{"compound": "Y6InC2Pb", "space_group": "P4/mmm", "method": "LDA", "density [g/cm³]": 6.545, "mean distance to the nearest neighbour [Å]": 2.602, "lattice constant a [Å]": 4.814, "lattice constant c [Å]": 9.626, "mean distance from the In site to its 12 nearest neighbours [Å]": 3.388}
{"compound": "YNi2B2C", "space_group": "I4/mmm, #139", "method": "CHGNet 0.3.0 (machine-learned potential)", "volume [Å³/atom]": 10.9}